DFT results

DFT-PBEsol run on TiO2 (anatase, 8 f.u.) with 2 of the Ti sites occupied by Pb and 2 of the O sites vacant, most stable of the configurations tested, unstressed P-1 structure, axes as in ideal anatase with a ≤ b (remark: not checked against measurements; the anatase cell is probably only metastable) finished: lattice constant a = 3.694 Å, lattice constant b = 3.980 Å, lattice constant c = 10.893 Å, volume per formula unit = 39.69 Å³, largest deviation of a cell angle from 90° = 6.1 degrees